| Crystal | Space group | Functional | Remark | Mean electron effective mass [electron masses] |
|---|---|---|---|---|
| Pb<sub>4</sub>SSe<sub>2</sub>Te | C2/m | optB88-vdW | doubtful | 0.15 |
| BaSr<sub>2</sub>Ca<sub>2</sub>Te<sub>5</sub> | C2/m | PBEsol+D3 | doubtful | 0.30 |
| YCuSnS3 (yttrium copper tin sulfide) | Ama2 | DFT-r2SCAN | doubtful | 0.84 |
| Cs<sub>4</sub>RbCuO<sub>2</sub>S | P4/mmm | DFT-PBEsol | - | 0.51 |
| RbRhO<sub>2</sub> | R-3m | DFT (LDA) | doubtful | 0.98 |
| Na<sub>8</sub>SeO<sub>3</sub> | Pm-3m | DFT (LDA) | - | 0.29 |
| Cs<sub>6</sub>OTe<sub>2</sub> | P-3m1 | r2SCAN+D4 | - | 0.39 |
| Na<sub>3</sub>Sc<sub>2</sub>AlSb<sub>3</sub>H<sub>3</sub> | R3 | DFT-r2SCAN | doubtful | 1.47 |
| BaPbZr<sub>2</sub>O<sub>6</sub> | Imm2 | DFT-r2SCAN | - | 0.61 |
| HgCPN | P2<sub>1</sub>/m | r2SCAN+rVV10 | - | 0.85 |
| AgScGeS4 | I-4 | DFT-PBEsol | - | 0.96 |
| SrIn<sub>2</sub>S<sub>4</sub> | I422 | rev-vdW-DF2 | - | 0.27 |